Simulation summary

formula  symmetry  case  theory  result
Ti3N4  C2/m  -  DFT-r2SCAN  D_calc 4.46 g/cm³; decomposition energy (negative if stable) 65 meV atom⁻¹; cohesive energy 6.38 eV per atom
Ti8N7  P4332  -  DFT-PBEsol  D_calc 5.37 g/cm³; decomposition energy (negative if stable) 3 meV atom⁻¹; electronic density of states at the Fermi level N(EF) 0.44 per eV per atom
perovskite CaOsO3  -  NSP calculation  DFT-r2SCAN  D_calc 8.12 g/cm³; cohesive energy 5.68 eV per atom; electronic density of states at the Fermi level N(EF) 0.785 per eV per atom
AlVO3  R3c  -  DFT-r2SCAN  D_calc 4.50 g/cm³; decomposition energy (negative if stable) 59 meV atom⁻¹; cohesive energy 6.28 eV per atom
PbSn3Nb4O12F4  P1  -  r2SCAN+rVV10  D_calc 6.00 g/cm³; decomposition energy (negative if stable) 13 meV atom⁻¹; cohesive energy 5.86 eV per atom
TiWO4  P2/m  -  r2SCAN+U  D_calc 7.41 g/cm³; decomposition energy (negative if stable) 13 meV atom⁻¹
Rh3Pt4As10P4  P21/c  -  DFT-r2SCAN  D_calc 9.07 g/cm³; decomposition energy (negative if stable) 42 meV atom⁻¹; cohesive energy 4.46 eV per atom; electronic density of states at the Fermi level N(EF) 0.20 per eV per atom
AlH3SiCO3  R-3  -  r2SCAN+D4  D_calc 2.08 g/cm³
Pt18Te17  Cm  -  r2SCAN+rVV10  D_calc 11.52 g/cm³; decomposition energy (negative if stable) 47 meV atom⁻¹; cohesive energy 4.67 eV per atom; electronic density of states at the Fermi level N(EF) 0.45 per eV per atom
Mn4Co4Ni4GeSi3  P4mm  -  DFT-r2SCAN  D_calc 7.74 g/cm³; decomposition energy (negative if stable) 22 meV atom⁻¹; cohesive energy 4.71 eV per atom; electronic density of states at the Fermi level N(EF) 0.31 per eV per atom
TlCoO2(OH)2  Pc  -  r2SCAN+rVV10  D_calc 7.04 g/cm³; decomposition energy (negative if stable) 66 meV atom⁻¹; cohesive energy 3.97 eV per atom
AcWN3  P4mm  -  DFT-HSE06  D_calc 11.24 g/cm³; decomposition energy (negative if stable) 19 meV atom⁻¹